Calculated properties

Calculations on an ultrathin sheet of Pt1 Se4 Sn1 (space group C2/m, monoclinic) (2 layers) with hybrid DFT (HSE06) yield a valence band maximum below the vacuum level of 5.98 eV.
Calculations on the (101) surface of rutile SnO2 (space group P4_2/mnm, tetragonal) (5.3 Å film) with hybrid DFT (HSE06) yield a valence band maximum below the vacuum level of 8.39 eV. Measurements on SnO2 (P42/mnm) find an ionisation energy of 7.9 eV.